First-principles data

PBE0@PBE predicts that HfSnTe4 in I-4 (+2.4% biaxial strain in the (001) plane) has a calculated band gap of 1.62 eV.
GGA-PBEsol gives LaCu3Pt2 in P6/mmm (-0.8% uniaxial strain along [1-100]) a calculated band gap of 0.00 eV.